At the r²SCAN+rVV10 level, cubic AlP (110) on top of trigonal HfS2 (0001) shows a separation work of 0.220 J/m², a shortest distance across the interface of 3.29 Å and an interfacial dipole of -0.0399 eV. According to r²SCAN+rVV10, cubic TiCoSb (110) on top of TiO2 (110) [P4_2/mnm] has a separation work of 1.14 J/m², a shortest distance across the interface of 1.97 Å and an interfacial dipole of -0.830 eV. According to r²SCAN+rVV10, P213 OsSi(110) on F-43m GaAs(110) has a separation work of 1.88 J/m², a shortest distance across the interface of 2.27 Å and an interfacial dipole of 0.794 eV. According to r²SCAN+rVV10, orthorhombic Zn2SnO4 (001) [spinel (100)] on top of orthorhombic BaH2 (001) has a separation work of 1.70 J/m², a shortest distance across the interface of 1.61 Å and an interfacial dipole of 1.80 eV. According to r²SCAN+rVV10, Fm-3m ScSb(100) on Pm-3m FeCo(110) has a separation work of 2.46 J/m², a shortest distance across the interface of 2.50 Å and a CPD of -0.750 eV. According to r²SCAN+rVV10, fcc Ag (111) on top of α-BiTaO4 (010) (remark: this method failed a lab check: work of separation) has a separation work of 0.452 J/m². At the r²SCAN+rVV10 level, Cmcm ScSi(001) on Pnma NiSi(001), fit 2 shows a separation work of 2.95 J/m², a shortest distance across the interface of 2.26 Å and a CPD of -0.904 eV. According to r²SCAN+rVV10, aragonite-type NdBO3 (101) on top of Ruddlesden-Popper Ba2ZrS4 (001) has a separation work of 1.22 J/m², a shortest distance across the interface of 2.68 Å and an interfacial dipole of 0.0866 eV. At the r²SCAN+rVV10 level, hexagonal YCu5 (0001) on top of tetragonal AlInAs2 (001) [zincblende (100)] (remark: this method failed a lab check: work of separation) shows a separation work of 1.62 J/m². According to r²SCAN+rVV10, γ′-Cu3Al (001) on top of fcc Cu (100), fit 3 has a separation work of 3.23 J/m², a shortest distance across the interface of 2.39 Å and a CPD of 0.193 eV. At the r²SCAN+rVV10 level, tetragonal Sr2Nb5O9 (001) on top of tetragonal InGaAs2 (001) [zincblende (100)] (remark: this method failed a lab check: work of separation) shows a separation work of 1.14 J/m². According to r²SCAN+rVV10, trigonal CaMg2Sb2 (0001) on top of trigonal CaMg2As2 (10-11) has a separation work of 0.882 J/m², a shortest distance across the interface of 2.52 Å and an interfacial dipole of 0.629 eV.